DFT results

DFT-r2SCAN predicts that TiVNiAl7 in #139 (NSP calculation) has a heat of formation of -0.43 eV atom⁻¹.
DFT-r2SCAN gives Hf3BeN in #63 a heat of formation of -0.92 eV atom⁻¹.
DFT-r2SCAN predicts that CoFe2V3O8 in #166 has a heat of formation of -2.12 eV atom⁻¹.
r²SCAN+U predicts that CoFe4Al3O12 in #146 has a heat of formation of -2.24 eV atom⁻¹.
DFT-PBE gives Ta2Os4IrSiB2 in #127 a heat of formation of -0.49 eV atom⁻¹.
DFT-PBE predicts that Ti3PtB4 in #187 (NSP calculation) has a heat of formation of -0.94 eV atom⁻¹.
DFT-r2SCAN predicts that LiNbN2 in #164 has a heat of formation of -0.92 eV atom⁻¹.
r²SCAN+rVV10 gives V2FeBeP2 in #115 a heat of formation of -0.67 eV atom⁻¹.
r²SCAN+U gives Mn2CrTcO6 in #1 a heat of formation of -1.99 eV atom⁻¹.
r²SCAN+rVV10 gives 1T-Ta2CS2 in P-3m1 a heat of formation of -1.08 eV atom⁻¹.
DFT-r2SCAN gives Sr2ZnN2 in I4/mmm a heat of formation of -0.72 eV atom⁻¹.
DFT-PBE predicts that HfBe3B2 in P6/mmm has a heat of formation of -0.15 eV atom⁻¹.